r²SCAN+rVV10 run on Ag₂SrGeS₂Se₂ (C2) finished: calculated Eg = 0.53 eV
DFT-HSE06 run on CuCdScS3 (Cm), on the lattice of CuCdGaS3 finished: calculated Eg = 2.56 eV